Calculated properties

| Formula | Space group | Method | Result |
|---|---|---|---|
| MgPd2In6 | C2/m | DFT-r2SCAN | avg. Bader vol. (Mg) 5.9 Å3; avg. Bader vol. (Pd) 22.8 Å3; avg. Bader vol. (In) 24.6 Å3 |
| GaNbO4 | Pnc2 | DFT-r2SCAN | B/G 2.71; longitudinal elastic wave velocity (vl) 7.11 km s⁻¹; transverse acoustic velocity 3.54 km s⁻¹; Debye velocity 3.97 km s⁻¹; T_Debye 537 K; κL,min 1.6 W/(m K) |